DFT results

Task: estimate the r2SCAN with semicore states result for a low-density amorphous structure of InGaZnO₄ at 4.75 grams per cubic centimetre (non-defective) (remark: such values missed their lab check; a learned potential made the glass).
Answer: site- and sample-averaged magnitude of the quadrupolar coupling C_Q for ¹⁷O (8 quenched samples) 4.28 MHz, average absolute oxygen-17 quadrupole coupling constant C_Q (smallest of 8 quenched samples) 3.96 MHz, ¹⁷O NMR quadrupolar coupling C_Q (mean absolute value, maximum over 8 melt-quench models) 4.45 MHz, scatter (1σ) of the mean size of the quadrupole coupling C_Q of ¹⁷O (over 8 quenched samples) 0.15 MHz, mean size of the quadrupole coupling C_Q of ⁶⁷Zn (mean over 8 quenched samples) 28.7 MHz and mean size of the quadrupole coupling C_Q of ⁶⁷Zn (lowest of 8 quenched samples) 24.9 MHz